DFT results

At the DFT-r2SCAN level, a Ga atom (bonded to 4 O; 3.35 Å from the defect) at an O vacancy (charge +2; the missing O was bonded to 1 Ga and 2 Zn; nearest metals Zn at 2.3 Å, Zn at 3.0 Å, Ga at 3.4 Å, Zn at 3.5 Å and Ga at 3.6 Å) in amorphous InGaZnO<sub>4</sub> (a-InGaZnO<sub>4</sub>) (remark: not checked against measurements; a learned potential made the glass; includes a lasting rearrangement of the glass; without the cell's charged background, about 0.2 eV higher per unit of positive charge; with the core hole its sign may differ) shows a Ga 1s binding energy shift in the initial-state approximation, relative to the Ga mean in the pristine film of -0.21 eV and an initial-state Ga 1s core-level binding energy shift relative to the same atom in the defect-free structure of -0.07 eV.